crystal, symmetry, lab value, functional, result
cubic sodium tungstate, -, formation enthalpy -370.2 kcal/mol (298 K), r2SCAN, ΔEf -2.35 eV/atom
beryllium aluminum silicate, "P6/mcc, No. 192", "C33 277.6 GPa (beryl, single crystal, 298 K), C44 65.3 GPa (beryl, single crystal, 298 K), C66 97.25 GPa (beryl)", revPBE+D3, C33 265 GPa; C44 59.6 GPa; C66 83.3 GPa